HSE06 on r²SCAN geometries gives a Zn atom (bonded to 4 O; 3.28 Å from the defect) at interstitial H (charge -1; as H on metal; nearest metals In at 1.8 Å, In at 2.8 Å, Zn at 3.1 Å, Ga at 3.1 Å and Zn at 3.3 Å) in a-InGaZnO4 (cooling rate 270 K/ps) (remark: such values missed their lab check; a learned potential made the glass; usually not the lowest form at this charge) a quadrupole coupling C_Q of ⁶⁷Zn of 22.4 MHz.

DFT (r2SCAN) predicts that a Zn atom (bonded to 4 O at 1.98 to 2.03 Å) in amorphous oxide of In and Zn in the atomic ratio 1:3 (quenched, defect-free, sample ID 2) (remark: such values missed their lab check; a learned potential made the glass) has a quadrupole coupling C_Q of ⁶⁷Zn of 16.4 MHz and a field-gradient asymmetry η of 0.56.

DFT (r2SCAN) gives a Zn atom (bonded to 4 O; 3.47 Å from the defect) at an O vacancy (charge 0; the missing O was bonded to 1 In and 2 Zn; nearest metals In at 1.8 Å, Zn at 1.8 Å, Zn at 2.2 Å, Zn at 2.8 Å and In at 3.4 Å) in amorphous In-Ga-Zn-O (In:Ga:Zn = 1:1:2) (remark: such values missed their lab check; a learned potential made the glass) a quadrupole coupling C_Q of ⁶⁷Zn of 12.6 MHz and a field-gradient asymmetry η of 0.83.